- ordered ZrNCl0.75Br0.25, neutral vacant Cl site (Va_{Cl}) (site 1 of 2) in a sheet, 36-atom cell: GGA-PBE (remark: doubtful: the moment doesn't fit the electron count, so bands are partly filled on this k-mesh) net spin magnetization integrated over the cell 0.778 μ_B, largest local magnetic moment (spin contribution) 0.255 μ_B
- AlInGa2S6 in R3, Ge substituting for Ga (site 1 of 2), 1 in 6: GGA-PBEsol (remark: doubtful: the moment doesn't fit the electron count, so bands are partly filled on this k-mesh) net spin magnetization integrated over the cell 0.875 μ_B, largest local magnetic moment (spin contribution) 0.164 μ_B
- LiBiO3 in R-3c, N substitutional on O (N_{O}), 8.33% N: RPBE net spin magnetization integrated over the cell 1 μ_B, largest local magnetic moment (spin contribution) 1.006 μ_B
- ordered Ga0.5Al1.5O3 in R3, Ge substitutional on Ga (Ge_{Ga}), 1 in 4: DFT-LDA net spin magnetization integrated over the cell 0.927 μ_B, largest local magnetic moment (spin contribution) 0.311 μ_B
- ordered Sn0.75Ge0.25O2 in Cmmm, neutral vacant Sn site (Va_{Sn}) (site 1 of 2), 24-atom cell: r2SCAN meta-GGA net spin magnetization integrated over the cell 4 μ_B, largest local magnetic moment (spin contribution) 0.607 μ_B
- ordered Sc0.625Al0.375N in P-6m2, C substitutional on N (C_{N}) (site 1 of 5), 4.17% C: r2SCAN meta-GGA net spin magnetization integrated over the cell 1 μ_B, largest local magnetic moment (spin contribution) 0.349 μ_B
- W2MoS6, neutral Mo on the S site (Mo_{S}) (next to 2 Mo and 1 W) in a sheet, 27-atom cell: GGA-PBE net spin magnetization integrated over the cell 2 μ_B, largest local magnetic moment (spin contribution) 1.626 μ_B
- GaAl5N6 in Cm, C substitutional on N (C_{N}) (site 1 of 6), 5.56% C: GGA-PBE net spin magnetization integrated over the cell 1 μ_B, largest local magnetic moment (spin contribution) 0.280 μ_B
- Ge2SiN4 in Imma, Al substituting for Si, 1 in 4: GGA-PBEsol (remark: doubtful: the moment doesn't fit the electron count, so bands are partly filled on this k-mesh) net spin magnetization integrated over the cell 0.845 μ_B, largest local magnetic moment (spin contribution) 0.057 μ_B
- HfSiC2 in R3m, neutral vacant Hf site (Va_{Hf}), 28-atom cell: r2SCAN meta-GGA net spin magnetization integrated over the cell 2 μ_B, largest local magnetic moment (spin contribution) 0.404 μ_B
- ordered YGaAl0.5In0.5N3 in P1, neutral vacant N site (Va_{N}) (site 4 of 6), 36-atom cell: r2SCAN meta-GGA net spin magnetization integrated over the cell 1 μ_B, largest local magnetic moment (spin contribution) 0.084 μ_B
- BaSrZr2O6 in I-42m, Ta substituting for Zr, 1 in 8: r²SCAN+D3(BJ)-ATM (remark: doubtful) net spin magnetization integrated over the cell 0.259 μ_B, largest local magnetic moment (spin contribution) 0.037 μ_B